DFT results

Q: What does optPBE-vdW give for Hg4PbSe4Te (space group Imm2, #44)?
A: The volume per atom is 34.4 A^3/atom.

Task: estimate the r2SCAN+D4 result for Zn4AsPN6 (space group Cm, #8).
Answer: average electron effective mass 0.27 m0

Q: What does MACE-MPA-0 (machine-learned potential) give for Co2NiSi3P6 (space group C2, #5) (remark: without LO-TO splitting)?
A: The highest Γ-point phonon frequency is 363 cm⁻¹.

Q: What does LDA (VWN) give for alpha-Ta2C (space group P-3m1) (+2.4% shear strain between [11-20] and [1-100])?
A: The density of states N(E) averaged over approximately E_F ± 0.2 eV is 0.250 states/eV per atom.